First-principles data

Crystal  Method  Remark  VBO (film relative to the substrate) [eV]  CBO (film relative to the substrate) [eV]
AlInP2 (112) [zincblende (110)] grown on BAsO4 (100)  r2SCAN+rVV10 with HSE06 band edges  -  4.44  -0.115
Sc2Te3 (001) grown on Sr2SnS4 (100), lattice match 2  r2SCAN+rVV10 with HSE06 band edges  -  2.00  -1.26
BaB2Se6 (001) grown on Ca2PI (0001), lattice match 2  r2SCAN+rVV10 with HSE06 band edges  -  -0.424  -0.158
CaO2 (001) grown on Ag2ZnSiS4 (010)  r2SCAN+rVV10 with HSE06 band edges  -  0.0822  2.21
KInTe2 (110) grown on monoclinic ZrO2 (11-1)  r2SCAN+rVV10 with HSE06 band edges  -  2.72  -0.877
PtS2 (0001) grown on TiO2 (110) [P42/mnm], lattice match 2  r2SCAN+rVV10 with HSE06 band edges  -  2.19  0.0181
TiCoSb (100) grown on Si (100)  r2SCAN+rVV10 with HSE06 band edges  -  -0.432  -0.148
hexagonal Si3N4 (0001) grown on BeSe (111)B, lattice match 2  r2SCAN+rVV10 with HSE06 band edges  -  0.0203  2.48
Sr3SiO5 (100) grown on triclinic HfZrO4 (101) [baddeleyite (-101)]  r2SCAN+rVV10 with HSE06 band edges  -  0.986  1.23
rhombohedral MoS2 (0001) grown on CaB2O4 (001)  r2SCAN+rVV10 with HSE06 band edges  -  1.42  -4.39
AgInS2 (110) grown on PbTe (110)  r2SCAN+rVV10 with HSE06 band edges  -  -0.485  0.583
BAs (110) grown on AgInO2 (01-12)  r2SCAN+rVV10 with HSE06 band edges  -  1.41  1.55
P-3m1 ZrSe2(0001) on I41/amd HfSiO4(101), fit 2  r2SCAN+rVV10 with HSE06 band edges  -  0.901  -5.54
BiO2 (100) grown on WSe2 (0001)  r2SCAN+rVV10 with HSE06 band edges  -  -1.10  -0.205
PtS2 (0001) grown on hexagonal MoTe2 (0001), lattice match 2  r2SCAN+rVV10 with HSE06 band edges  -  -0.561  -0.570
cubic C (110) grown on LaLuO3 (001)  r2SCAN+rVV10 with HSE06 band edges  -  0.803  -0.448
hexagonal BN (0001) grown on InP (110)  r2SCAN+rVV10 with HSE06 band edges  -  -1.07  3.06
F-43m BAs(110) on F-43m GaAs(100), fit 2  r2SCAN+rVV10 with HSE06 band edges  -  -0.0102  0.438
ZnGa2O4 (111) grown on ZrCl2 (0001)  r2SCAN+rVV10 with HSE06 band edges  -  -1.10  1.95
P-3m1 BaMg2Bi2(0001) on Fm-3m CaO(100), fit 2  r2SCAN+rVV10 with HSE06 band edges  -  3.87  -0.869
P42/mnm FeF2(001) on P-3m1 Er2O2Se(0001)  r2SCAN+rVV10 with HSE06 band edges  4f levels left out  -0.478  0.258
R3c BaB2O4(11-20) on Fm-3m SrS(100)  r2SCAN+rVV10 with HSE06 band edges  -  -2.23  1.08
P-3m1 CaCd2As2(0001) on P-3m1 SrMg2As2(0001)  r2SCAN+rVV10 with HSE06 band edges  -  0.597  -0.356
NaI (110) grown on Si (110), lattice match 2  r2SCAN+rVV10 with HSE06 band edges  -  -1.91  1.44